Simulation summary

## free-standing (011) slab of polar orthorhombic (Pca21) HfO2 with 8 cation layers, polar axis c, with 1 × (O replaced by 2 Cl) on each face per 37 Å² cell
one-shot HSE06 on r2SCAN+rVV10 orbitals and geometries results
remark: not checked against measurements
parent bulk phase energy with the monoclinic (P21/c) bulk set to zero: 71.9 meV per cation

## substrate-free ZrO2 film 6 cation layers thick, cut parallel to the (110) plane of the tetragonal P42/nmc crystal, indexed on a 3.6 × 3.6 × 5.2 Å cell, 1×2 cell, bare, held to its symmetry
HSE06 on r2SCAN+rVV10 geometries results
remark: not checked against measurements
parent bulk phase energy with the monoclinic (P21/c) bulk set to zero: 95.3 meV per cation

## substrate-free Hf0.5Zr0.5O2 film 6 cation layers thick, cut parallel to the (110) plane of the tetragonal P42/nmc crystal, indexed on a 3.6 × 3.6 × 5.2 Å cell, Hf and Zr in alternate planes, with 1 HCl taken up on each face per 26 Å² cell
LDA on r2SCAN+rVV10 geometries results
remark: not checked against measurements
parent bulk phase energy with the monoclinic (P21/c) bulk set to zero: 84.7 meV per cation